DFT results

At the HSE06@PBE level, a free-standing 2D crystal of CdPSe₃ (+2% biaxial strain in its plane) shows an electron affinity of 4.08 eV. According to SCAN, a free-standing 2D crystal of GaAlIn₂Se₂Te₂ (remark: doubtful) has an electron affinity of 4.47 eV. According to HSE06 hybrid DFT, a free-standing 2D crystal of ZrSSe (+1% biaxial strain in its plane) (remark: doubtful) has an electron affinity of 4.82 eV. According to DFT (PBEsol), a sheet of YSb3Te6 (on the lattice of BiSb3Te6) (remark: doubtful) has an electron affinity of 4.53 eV. At the HSE06@PBE level, a sheet of Bi3SbTe6 shows an electron affinity of 4.27 eV. At the revPBE level, a free-standing 2D crystal of Ti₂Hf₂S₄TeSe₃ (-0.75% uniaxial strain along a shortest lattice vector) (remark: doubtful) shows an electron affinity of 5.26 eV. According to DFT-LDA, a free-standing 2D crystal of Ga₄SeS₃ (+0.8% uniaxial strain in its plane, at right angles to a shortest lattice vector) (remark: doubtful) has an electron affinity of 4.07 eV. According to RPBE, a free-standing 2D crystal of HfSeTe (+4.8% biaxial strain in its plane) (remark: doubtful) has an electron affinity of 4.44 eV. At the DFT (PBE) level, a sheet of Mo2S3Te (-1.5% biaxial strain in its plane) shows an electron affinity of 3.79 eV. According to DFT (PBEsol), a free-standing 2D crystal of In₂SeS (-1.5% biaxial strain in its plane) (remark: doubtful) has an electron affinity of 4.28 eV. According to HSE06@PBE, a sheet of SnGeBi4Te8 (+1.2% biaxial strain in its plane) has an electron affinity of 4.30 eV. According to r2SCAN meta-GGA, a sheet of WMo3O12 (+2% uniaxial strain in its plane, at right angles to a shortest lattice vector, other dimensions held) (remark: doubtful) has an electron affinity of 7.99 eV. At the PBE+U level, a free-standing 2D crystal of CrOI (remark: not the ground state) shows an electron affinity of 4.70 eV. At the DFT (PBE) level, a free-standing 2D crystal of BiSb₃Se₆ shows an electron affinity of 5.01 eV. According to HSE06 hybrid DFT, a free-standing 2D crystal of GaInS₂ (-1% biaxial strain in its plane) (remark: doubtful) has an electron affinity of 3.92 eV. At the DFT (PBE) level, a free-standing 2D crystal of InTe (indium monotelluride) shows an electron affinity of 3.90 eV. At the DFT (PBEsol) level, a sheet of InGa5Te6 shows an electron affinity of 3.59 eV. According to rev-vdW-DF2, a free-standing 2D crystal of GeSb₂Se₄ (remark: doubtful) has an electron affinity of 4.96 eV. At the DFT (PBE) level, a free-standing 2D crystal of BiInSb₄Se₆Te₃ (+2.4% biaxial strain in its plane) (remark: doubtful) shows an electron affinity of 4.60 eV. At the r2SCAN meta-GGA level, a free-standing 2D crystal of HgBr₂ (mercury(II) bromide) shows an electron affinity of 4.80 eV. At the DFT (PBE) level, a sheet of NbReS4 (+2.4% biaxial strain in its plane) shows an electron affinity of 4.83 eV. According to WC, a free-standing 2D crystal of BiSbGa₂Te₆ (+1.5% biaxial strain in its plane) (remark: doubtful) has an electron affinity of 4.69 eV. According to RPBE, a free-standing 2D crystal of WSSe (remark: doubtful) has an electron affinity of 4.22 eV. According to DFT-LDA, a free-standing 2D crystal of InSe (indium monoselenide) has an electron affinity of 4.48 eV. At the DFT (PBE) level, a free-standing 2D crystal of ZrHf₂S₄Se₂ shows an electron affinity of 5.10 eV. According to r2SCAN meta-GGA, a free-standing 2D crystal of MoWSe₄ has an electron affinity of 3.89 eV. According to r2SCAN meta-GGA, a free-standing 2D crystal of MoWSe₃Te (-0.75% uniaxial strain in its plane, at right angles to a shortest lattice vector) (remark: doubtful) has an electron affinity of 4.05 eV. According to DFT-LDA, a free-standing 2D crystal of Ni₂CdBr₆ (-1% uniaxial strain in its plane, at right angles to a shortest lattice vector) has an electron affinity of 5.41 eV. At the PBE0@PBE level, a free-standing 2D crystal of ZnO (zinc(II) oxide) shows an electron affinity of 2.97 eV. According to MS2, a free-standing 2D crystal of Bi₅SbSeTe₈ (-2% biaxial strain in its plane) has an electron affinity of 4.17 eV. According to PBE+D3, a free-standing 2D crystal of Sb₂Te₃ (antimony tritelluride) has an electron affinity of 4.18 eV. At the DFT (PBEsol) level, a sheet of ScSbTe3 shows an electron affinity of 4.88 eV.